Relaxed structures from a DFT study of interstitial H at the In core of the 90° Shockley partial in InP (F-43m)

They can include metastable forms and reference structures, such as a clean host or a free molecule. Learned potentials proposed many of the starting structures, and made any amorphous part.

The defect in the dipole's cell (HIn288P288, charge +2, net moment 1 μB), relaxed in r2SCAN:
577
Lattice="20.4103 -20.5032 0.021 22.9027 20.5032 -0.0398 0 0 16.707" pbc="T T T"
In 23.607 -16.657 0.013
P 11.416 -10.675 0.023
P 28.301 -7.259 -0.001
In 8.946 -6.384 0.017
In 30.701 -6.426 0.02
P 30.781 -3.862 0.006
P 37.694 -3.929 -0.002
P 8.846 -3.823 0.017
In 3.959 -2.984 0.009
In 1.108 0.425 0.007
In 8.143 0.406 0.036
P 36.879 2.933 -0.007
In 17.41 3.923 -0.009
In 24.497 3.869 -0.017
P 24.6 6.422 -0.009
P 31.881 6.357 0.038
P 17.443 6.455 0
In 34.306 7.243 -0.007
In 19.842 7.291 -0.008
In 27.022 7.265 -0.002
P 12.647 9.798 -0.014
P 19.842 9.837 0.001
P 27.052 9.826 -0.007
In 15.042 10.635 0.03
In 22.239 10.696 -0.011
In 29.471 10.677 0.008
P 29.437 13.241 -0.013
P 22.183 13.252 -0.016
In 17.393 14.029 -0.006
In 24.587 14.103 -0.021
In 19.641 17.493 -0.032
P 3.537 -0.444 0.076
In 14.952 0.667 0.117
In 31.867 3.778 0.111
P 15.006 13.179 0.086
In 33.185 -3.086 0.287
H 13.212 0.397 0.573
P 33.935 -0.616 0.901
P 36.008 -0.63 1.742
In 11.68 0.613 1.694
P 12.744 -3.733 1.935
In 12.667 -6.324 2.032
P 30.049 -0.497 2.002
In 25.397 0.448 1.986
In 40.854 0.446 2.043
P 11.409 3.103 2.021
In 6.741 3.902 2.038
In 9.049 7.298 2.03
P 17.626 -17.51 2.091
In 20.035 -16.65 2.099
P 19.912 -14.097 2.095
P 27.077 -14.059 2.071
In 15.029 -13.275 2.099
In 22.315 -13.242 2.094
P 15.036 -10.694 2.094
P 22.284 -10.686 2.088
P 29.445 -10.67 2.076
In 31.854 -9.889 2.085
In 10.213 -9.778 2.116
In 17.463 -9.835 2.095
In 24.681 -9.82 2.088
P 31.843 -7.355 2.09
P 17.519 -7.265 2.097
P 24.719 -7.266 2.083
P 10.227 -7.187 2.103
In 19.946 -6.414 2.089
In 27.117 -6.418 2.082
P 20.101 -3.85 2.09
P 27.225 -3.861 2.072
P 5.22 -3.821 2.108
In 36.516 -3.142 2.101
In 15.268 -2.967 2.05
In 22.529 -2.972 2.075
In 29.622 -3.037 2.091
In 7.636 -2.926 2.141
P 15.931 -0.467 2.137
P 22.954 -0.431 2.052
In 4.777 0.431 2.144
In 18.319 0.432 2.105
P 4.387 2.975 2.076
P 18.513 2.986 2.08
P 25.708 2.994 2.06
In 35.545 3.715 2.079
In 28.166 3.825 2.07
In 20.914 3.862 2.077
In 13.796 3.951 2.071
P 35.507 6.313 2.069
P 21.007 6.415 2.082
P 28.242 6.391 2.08
P 13.836 6.477 2.078
In 30.676 7.234 2.132
In 16.245 7.273 2.09
In 23.41 7.284 2.081
P 16.244 9.812 2.112
P 23.437 9.841 2.08
P 30.704 9.816 2.096
In 18.637 10.667 2.091
In 25.848 10.697 2.08
P 18.586 13.216 2.092
P 25.811 13.258 2.071
In 20.972 14.087 2.075
In 28.225 14.12 2.077
P 20.84 16.642 2.058
In 23.226 17.51 2.051
P 22.852 20.056 2.056
In 34.225 -6.535 2.221
P 33.033 2.882 2.249
P 7.24 -0.383 2.268
P 34.166 -3.999 2.408
In 32.353 0.415 2.648
P 12.343 -0.457 3.906
In 28.831 0.429 4.036
In 37.087 0.425 3.991
In 11.616 -2.94 4.095
P 26.445 -0.439 4.127
P 39.568 -0.439 4.058
P 14.936 2.993 4.13
P 36.85 2.968 4.149
P 7.868 3.103 4.149
In 39.29 3.834 4.132
In 10.234 3.98 4.138
P 10.25 6.507 4.121
P 24.441 16.648 4.144
In 19.64 17.525 4.134
P 21.23 -17.522 4.186
In 23.625 -16.66 4.19
P 16.275 -14.109 4.181
P 23.505 -14.108 4.183
In 18.695 -13.252 4.181
In 25.894 -13.246 4.177
P 11.419 -10.686 4.196
P 18.676 -10.691 4.178
P 25.852 -10.697 4.174
In 28.245 -9.864 4.169
In 13.833 -9.782 4.173
In 21.089 -9.836 4.176
P 21.14 -7.276 4.172
P 28.246 -7.325 4.172
P 13.861 -7.193 4.152
In 30.659 -6.588 4.184
In 16.311 -6.381 4.178
In 23.544 -6.406 4.17
In 9.024 -6.26 4.194
P 30.64 -4.067 4.163
P 37.705 -3.903 4.203
P 16.431 -3.808 4.181
P 23.686 -3.849 4.163
P 9.053 -3.647 4.199
In 3.94 -2.993 4.188
In 18.906 -2.982 4.172
In 26.092 -2.985 4.158
P 3.56 -0.447 4.199
P 19.374 -0.448 4.226
In 1.146 0.432 4.163
In 14.725 0.443 4.174
In 21.809 0.439 4.169
P 29.356 2.947 4.181
P 22.085 2.989 4.163
In 17.333 3.853 4.159
In 24.508 3.86 4.152
P 31.878 6.348 4.243
P 17.41 6.402 4.176
P 24.614 6.42 4.163
In 34.309 7.228 4.164
In 12.649 7.308 4.164
In 19.811 7.26 4.168
In 27.035 7.279 4.165
P 12.64 9.839 4.171
P 19.829 9.811 4.174
P 27.077 9.848 4.164
In 15.051 10.623 4.209
In 22.226 10.681 4.169
In 29.5 10.724 4.175
P 22.176 13.237 4.163
P 29.504 13.307 4.16
In 17.396 14.047 4.186
In 24.578 14.093 4.158
In 31.851 3.769 4.332
P 15.027 13.158 4.262
In 8.342 0.59 4.401
In 32.927 -3.123 4.487
P 32.253 -0.635 5.125
In 10.843 0.621 5.654
P 30.174 -0.632 5.946
P 36.124 -0.503 6.136
In 40.822 0.431 6.149
In 29.583 -3.126 6.237
In 25.361 0.461 6.243
P 11.425 3.059 6.176
In 20.895 3.847 6.247
In 13.799 3.901 6.204
In 28.13 3.855 6.242
P 13.834 6.44 6.236
In 9.057 7.296 6.226
In 23.405 7.27 6.249
P 25.804 13.242 6.244
In 20.974 14.095 6.248
In 28.218 14.099 6.243
P 20.837 16.653 6.226
In 23.224 17.521 6.229
P 22.856 20.071 6.2
P 17.602 -17.52 6.264
In 20.019 -16.664 6.27
P 19.901 -14.107 6.272
P 27.081 -14.061 6.279
In 22.307 -13.253 6.271
In 15.071 -13.23 6.27
P 15.052 -10.662 6.258
P 22.276 -10.695 6.267
P 29.447 -10.668 6.261
In 31.851 -9.868 6.286
In 10.214 -9.781 6.283
In 17.477 -9.822 6.263
In 24.673 -9.83 6.26
P 17.528 -7.259 6.254
P 24.706 -7.278 6.26
P 31.844 -7.331 6.296
P 10.228 -7.19 6.28
In 19.954 -6.414 6.259
In 27.107 -6.448 6.263
In 12.667 -6.327 6.264
P 20.105 -3.855 6.252
P 27.19 -3.896 6.257
P 5.205 -3.848 6.267
P 12.738 -3.734 6.271
In 22.531 -2.981 6.253
In 36.507 -3.049 6.274
In 7.613 -2.939 6.271
In 15.24 -2.949 6.292
P 22.95 -0.441 6.259
In 4.65 0.429 6.321
In 18.143 0.434 6.288
P 4.386 2.982 6.266
P 18.479 2.977 6.252
P 25.688 3.004 6.251
In 35.638 3.84 6.279
In 6.748 3.897 6.266
P 20.997 6.403 6.255
P 28.231 6.414 6.261
P 35.556 6.4 6.255
In 16.234 7.262 6.265
In 30.663 7.261 6.307
P 16.242 9.804 6.295
P 23.433 9.828 6.254
P 30.699 9.836 6.271
In 18.638 10.654 6.263
In 25.845 10.682 6.252
P 18.595 13.202 6.264
In 34.236 -6.525 6.365
P 7.037 -0.438 6.358
P 15.664 -0.4 6.374
P 33.218 2.938 6.431
P 34.19 -3.984 6.484
In 33.845 0.463 6.821
P 10.7 -0.42 8.061
In 29.134 0.435 8.187
In 37.363 0.401 8.168
In 28.272 -9.812 8.347
P 13.892 -7.239 8.331
In 16.332 -6.412 8.348
P 16.479 -3.85 8.341
P 23.695 -3.842 8.343
In 18.93 -2.999 8.344
In 26.103 -2.961 8.339
In 11.288 -2.935 8.274
P 19.351 -0.46 8.334
P 39.749 -0.455 8.281
P 26.645 -0.434 8.254
In 21.765 0.442 8.324
P 36.878 2.933 8.346
P 7.938 2.992 8.333
P 22.069 2.988 8.338
P 29.391 2.976 8.308
P 14.951 3.134 8.334
In 39.292 3.849 8.326
In 10.281 3.924 8.271
In 17.369 3.897 8.341
In 24.491 3.868 8.336
P 24.598 6.421 8.344
P 10.254 6.46 8.305
In 34.306 7.243 8.347
In 12.653 7.27 8.326
In 19.828 7.28 8.345
P 12.648 9.804 8.338
P 27.054 9.828 8.347
In 22.236 10.692 8.342
P 22.183 13.249 8.337
P 29.445 13.249 8.34
In 17.393 14.029 8.348
In 24.588 14.102 8.332
P 24.458 16.659 8.316
In 19.64 17.493 8.321
P 21.221 -17.523 8.361
In 23.614 -16.656 8.368
P 16.279 -14.095 8.363
P 23.509 -14.099 8.36
In 18.698 -13.243 8.362
In 25.888 -13.198 8.351
P 11.415 -10.675 8.377
P 18.674 -10.681 8.357
P 25.871 -10.651 8.35
In 13.841 -9.814 8.354
In 21.088 -9.83 8.355
P 21.138 -7.268 8.352
P 28.302 -7.26 8.353
In 8.955 -6.373 8.37
In 23.547 -6.403 8.35
In 30.701 -6.427 8.374
P 30.782 -3.863 8.36
P 37.694 -3.928 8.351
P 8.864 -3.807 8.372
In 3.965 -2.983 8.364
P 3.546 -0.443 8.429
In 1.115 0.427 8.359
In 8.246 0.432 8.413
P 17.428 6.437 8.353
P 31.882 6.357 8.392
In 27.021 7.267 8.352
P 19.838 9.829 8.354
In 15.044 10.637 8.383
In 29.474 10.683 8.361
P 15.006 13.181 8.439
In 14.64 0.628 8.487
In 31.868 3.778 8.465
In 33.185 -3.086 8.64
P 33.934 -0.616 9.254
In 11.93 0.631 10.003
P 36.007 -0.629 10.095
P 12.741 -3.743 10.298
In 25.396 0.447 10.335
P 17.625 -17.509 10.443
In 20.034 -16.65 10.45
P 19.911 -14.096 10.447
P 27.08 -14.057 10.424
In 22.315 -13.242 10.446
P 15.035 -10.693 10.448
P 22.284 -10.686 10.441
P 29.446 -10.671 10.431
In 31.855 -9.888 10.44
In 17.462 -9.836 10.447
In 24.681 -9.821 10.441
P 31.844 -7.354 10.444
P 17.518 -7.266 10.447
P 24.719 -7.267 10.437
In 19.946 -6.417 10.441
In 27.118 -6.42 10.436
In 12.666 -6.331 10.39
P 20.1 -3.854 10.44
P 27.226 -3.862 10.425
In 15.255 -2.972 10.405
In 22.528 -2.975 10.426
In 29.623 -3.038 10.444
P 30.051 -0.498 10.356
P 22.953 -0.434 10.395
In 18.247 0.438 10.425
In 40.851 0.446 10.393
P 4.396 2.976 10.429
P 18.493 2.985 10.428
P 25.708 2.993 10.41
P 11.417 3.088 10.383
In 35.545 3.715 10.433
In 28.165 3.824 10.422
In 6.75 3.905 10.396
In 20.9 3.858 10.426
In 13.786 3.975 10.43
P 35.507 6.313 10.423
P 21 6.411 10.434
P 28.241 6.391 10.433
P 13.838 6.495 10.437
In 9.055 7.296 10.386
In 16.249 7.276 10.445
In 23.405 7.282 10.433
P 23.436 9.84 10.433
P 30.702 9.816 10.45
In 18.639 10.668 10.444
In 25.847 10.697 10.434
P 18.586 13.217 10.445
P 25.813 13.259 10.425
In 20.973 14.087 10.428
In 28.228 14.123 10.431
P 20.84 16.641 10.41
In 23.226 17.509 10.403
P 22.847 20.055 10.4
In 15.028 -13.275 10.453
In 10.211 -9.778 10.47
P 10.225 -7.188 10.458
P 5.228 -3.817 10.463
In 36.515 -3.141 10.454
In 7.647 -2.921 10.496
P 15.837 -0.456 10.456
In 4.798 0.433 10.488
In 30.676 7.234 10.485
P 16.246 9.815 10.466
In 34.225 -6.535 10.574
P 7.269 -0.376 10.609
P 33.033 2.882 10.603
P 34.166 -3.999 10.762
In 32.354 0.414 11.003
P 12.351 -0.449 12.294
In 37.087 0.425 12.345
P 39.568 -0.439 12.411
In 28.831 0.428 12.387
P 21.228 -17.521 12.536
In 23.623 -16.659 12.539
P 16.275 -14.109 12.535
P 23.504 -14.107 12.534
In 18.695 -13.252 12.534
In 25.893 -13.246 12.529
P 11.419 -10.687 12.549
P 18.676 -10.691 12.531
P 25.851 -10.697 12.528
In 28.245 -9.864 12.522
In 13.832 -9.783 12.529
In 21.089 -9.836 12.53
P 21.139 -7.276 12.525
P 28.247 -7.326 12.526
P 13.86 -7.193 12.51
In 30.659 -6.589 12.539
In 16.311 -6.385 12.529
In 23.544 -6.406 12.523
P 30.64 -4.067 12.517
P 16.431 -3.813 12.529
P 23.686 -3.849 12.515
In 3.938 -2.993 12.539
In 18.904 -2.985 12.52
In 26.092 -2.986 12.511
In 11.62 -2.93 12.453
P 3.549 -0.449 12.527
P 19.361 -0.448 12.53
P 26.444 -0.439 12.476
In 1.139 0.432 12.504
In 21.801 0.439 12.501
P 29.356 2.947 12.533
P 14.935 2.994 12.481
P 22.082 2.989 12.508
P 36.85 2.967 12.502
P 7.871 3.104 12.507
In 39.289 3.834 12.485
In 17.331 3.853 12.517
In 24.506 3.859 12.501
In 10.243 3.969 12.499
P 17.411 6.402 12.531
P 24.613 6.42 12.514
P 10.253 6.499 12.478
In 34.309 7.228 12.517
In 12.648 7.31 12.525
In 19.811 7.26 12.523
In 27.035 7.279 12.517
P 12.64 9.841 12.527
P 19.829 9.811 12.528
P 27.077 9.848 12.517
In 22.226 10.681 12.522
In 29.5 10.724 12.529
P 22.176 13.236 12.515
P 29.505 13.308 12.514
In 17.396 14.047 12.539
In 24.578 14.092 12.51
P 24.44 16.647 12.496
In 19.64 17.526 12.486
In 9.024 -6.258 12.551
P 37.705 -3.903 12.556
P 9.056 -3.644 12.558
In 14.727 0.443 12.554
P 31.878 6.348 12.596
In 15.052 10.623 12.562
P 15.027 13.159 12.616
In 31.851 3.769 12.686
In 32.926 -3.123 12.841
In 8.344 0.59 12.757
P 32.253 -0.635 13.48
In 10.828 0.613 14.037
P 30.173 -0.631 14.299
P 36.125 -0.503 14.49
In 40.823 0.43 14.501
P 11.431 3.05 14.543
P 22.857 20.072 14.549
P 17.601 -17.521 14.616
In 20.017 -16.664 14.622
P 19.901 -14.107 14.625
P 27.077 -14.062 14.631
In 22.306 -13.253 14.624
In 15.071 -13.231 14.624
P 15.052 -10.662 14.612
P 22.275 -10.694 14.621
P 29.446 -10.669 14.614
In 31.85 -9.868 14.642
In 10.215 -9.781 14.636
In 17.478 -9.823 14.617
In 24.672 -9.83 14.613
P 17.528 -7.259 14.606
P 24.705 -7.276 14.614
P 10.228 -7.19 14.634
In 19.954 -6.412 14.611
In 27.106 -6.447 14.616
In 12.665 -6.321 14.622
P 5.196 -3.854 14.619
P 20.105 -3.852 14.601
P 27.189 -3.895 14.611
P 12.734 -3.725 14.634
In 29.582 -3.125 14.59
In 15.247 -2.967 14.647
In 22.531 -2.978 14.604
In 36.508 -3.05 14.628
In 7.601 -2.94 14.623
P 22.943 -0.437 14.598
In 18.208 0.432 14.622
In 25.356 0.461 14.59
P 4.375 2.981 14.616
P 18.495 2.981 14.604
P 25.687 3.004 14.601
In 35.639 3.839 14.632
In 6.739 3.895 14.618
In 13.806 3.893 14.559
In 20.906 3.85 14.598
In 28.129 3.854 14.594
P 13.836 6.434 14.593
P 21.002 6.406 14.608
P 28.23 6.413 14.614
P 35.556 6.4 14.608
In 9.052 7.295 14.577
In 16.235 7.262 14.619
In 23.409 7.271 14.602
P 16.242 9.804 14.649
P 23.433 9.828 14.607
P 30.699 9.835 14.624
In 18.638 10.655 14.616
In 25.845 10.68 14.605
P 18.594 13.203 14.617
P 25.801 13.239 14.597
In 20.974 14.096 14.6
In 28.213 14.095 14.596
P 20.836 16.653 14.578
In 23.223 17.522 14.581
P 31.844 -7.331 14.651
In 34.236 -6.525 14.719
P 6.981 -0.448 14.671
P 15.755 -0.429 14.693
In 4.61 0.426 14.657
In 30.663 7.261 14.66
P 34.191 -3.984 14.837
P 33.218 2.938 14.784
In 33.846 0.463 15.175
P 10.548 -0.448 16.414
In 29.129 0.436 16.54
In 37.365 0.401 16.523
In 11.26 -2.931 16.63
P 39.753 -0.455 16.636
P 26.639 -0.431 16.605
In 10.259 3.922 16.616
P 21.216 -17.524 16.714
P 16.28 -14.096 16.717
P 23.507 -14.099 16.713
In 18.699 -13.243 16.716
In 25.885 -13.198 16.704
P 18.674 -10.68 16.711
P 25.87 -10.651 16.704
In 13.841 -9.814 16.707
In 21.088 -9.828 16.709
In 28.27 -9.811 16.699
P 21.137 -7.266 16.705
P 13.893 -7.238 16.684
In 16.335 -6.415 16.703
In 23.546 -6.4 16.703
P 16.488 -3.853 16.697
P 23.693 -3.838 16.696
In 18.938 -2.995 16.698
In 26.101 -2.959 16.692
P 19.379 -0.458 16.691
In 21.786 0.444 16.679
P 7.92 2.98 16.682
P 22.077 2.991 16.691
P 29.389 2.977 16.661
P 15.001 3.166 16.685
In 39.293 3.848 16.68
P 10.247 6.458 16.657
In 12.648 7.263 16.68
P 24.454 16.659 16.669
